Computed values

According to r2SCAN+rVV10, trigonal hafnium molybdate [P-31c] has a shear modulus of 19 GPa and an E of 49 GPa.

At the r²SCAN level, orthorhombic Nb<sub>3</sub>SiC [Cmcm] shows a shear modulus of 124 GPa and an E of 316 GPa.

According to r²SCAN, antiperovskite Ca<sub>3</sub>BiN [Pm-3m] has a shear modulus of 52 GPa and an E of 120 GPa.

According to GGA-PBEsol, orthorhombic Sr<sub>2</sub>OsC<sub>2</sub> [Pnma] has a shear modulus of 34 GPa and an E of 83 GPa.

According to r²SCAN, monoclinic Pt<sub>3</sub>AlO<sub>6</sub> [P2<sub>1</sub>/m] has a shear modulus of 41 GPa and an E of 103 GPa.

According to r²SCAN, orthorhombic V<sub>3</sub>BN [Cmcm] has a shear modulus of 183 GPa and an E of 452 GPa.

At the r²SCAN level, orthorhombic K<sub>2</sub>Ag<sub>2</sub>Au [Immm] shows a shear modulus of 13 GPa and an E of 33 GPa.

According to r²SCAN, cubic TaMo [Pm-3m] has a shear modulus of 80 GPa and an E of 217 GPa.

According to r²SCAN, orthorhombic Be<sub>2</sub>Si<sub>5</sub>N<sub>8</sub> [Pmn2<sub>1</sub>] has a shear modulus of 155 GPa and an E of 375 GPa.

According to r²SCAN, tetragonal KHfSb [P4/nmm] has a shear modulus of 15 GPa and an E of 38 GPa.

At the r²SCAN level, rhombohedral Ba<sub>3</sub>Y<sub>4</sub>O<sub>9</sub> [R3] shows a shear modulus of 50 GPa and an E of 129 GPa.

At the r2SCAN+rVV10 level, trigonal TiTa<sub>2</sub>S<sub>6</sub> [P-31m] shows a shear modulus of 34 GPa and an E of 83 GPa.